The Te primary knock-on atom (PKA) in Sb2Te3 (tetradymite structure, 3-fold coordinated by Sb, 140-atom supercell at 0 K, r2SCAN+rVV10 lattice constants, recoil ~3° from [0001] and 53° from a bond direction, impact parameter 2.3 Å with the Te atom 3.8 Å ahead) was studied in r²SCAN molecular dynamics (remark: not checked against measurements), where its threshold displacement energy for any permanent damage equals 11.4 eV.